Calculated properties

Sc2Al3Ge2 (C2/m), (100) surface, 9.6 Å film / r²SCAN+SOC / work function: 3.98 eV